Computed values

crystal & symmetry & system & functional & remark & result \\
\hline
MgVO$_{2}$ & No. 12 & substitutional Y on the Mg site, 1-in-8 replacement & vdW-DF-C09 & - & calculated energy separation between the highest filled and lowest empty states 0.000 eV \\
SnGe$_{5}$ & No. 8 & neutral vacant Sn site (site 1 of 2), 36-atom host supercell & r²SCAN & - & calculated energy separation between the highest filled and lowest empty states 0.000 eV \\
In$_{3}$Ga$_{5}$Se$_{8}$ & No. 156 & substitutional Sn on the Ga site (site 4 of 5), 1-in-15 replacement & rVV10 & - & calculated energy separation between the highest filled and lowest empty states 0.000 eV \\
In2GaAlSb4 & P-4m2 & - & GGA-PBEsol & - & calculated energy separation between the highest filled and lowest empty states 0.053 eV \\
Ruddlesden-Popper K$_{3}$Ni$_{2}$F$_{7}$ & - & substitutional O on the F site (site 3 of 3), 1-in-14 replacement & GGA-PBEsol & not the ground state & calculated energy separation between the highest filled and lowest empty states 0.000 eV \\
Ga$_{2}$S$_{2}$Te & No. 109 & substitutional As on the Te site, 1-in-6 replacement & HSEsol & - & calculated energy separation between the highest filled and lowest empty states 1.423 eV; M$_{tot}$ per cell 1 μB; largest atomic spin magnetic moment 0.453 μB \\
In$_{7}$P$_{6}$Sb & No. 1 & - & GGA-PBEsol & - & calculated energy separation between the highest filled and lowest empty states 0.046 eV \\
SnO$_{2}$ & No. 62 & neutral vacant Sn site (site 2 of 2), 48-atom host supercell & HSE & - & calculated energy separation between the highest filled and lowest empty states 1.250 eV; M$_{tot}$ per cell 4 μB; largest atomic spin magnetic moment 0.758 μB \\
InAl$_{2}$As$_{2}$Sb & No. 6 & substitutional Ti on the In site (next to 3 As and 1 Sb), 1-in-4 replacement & LDA & - & calculated energy separation between the highest filled and lowest empty states 0.000 eV \\
ScAuOSe & P21 & neutral O vacancy (site 1 of 2), 32-atom cell & DD-RSH-CAM & - & calculated energy separation between the highest filled and lowest empty states 1.374 eV \\
WMoSTe$_{3}$ & No. 156 & substitutional P on the S site (next to 3 Mo), 1-in-6 replacement & r²SCAN & - & calculated energy separation between the highest filled and lowest empty states 0.000 eV \\
chalcopyrite AgGaS$_{2}$ & - & substitutional Te on the Ag site, 25% Te substitution & RS-DDH & - & calculated energy separation between the highest filled and lowest empty states 0.790 eV; M$_{tot}$ per cell 1 μB; largest atomic spin magnetic moment 0.381 μB \\